First-principles data

LuAgOS (#67) was studied in DFT-PBEsol, where its calculated minimum direct band gap equals 1.147 eV. Within DFT-HSE06, Pb2GeSiO8 (C2/m) is found to have a calculated minimum direct band gap of 1.567 eV.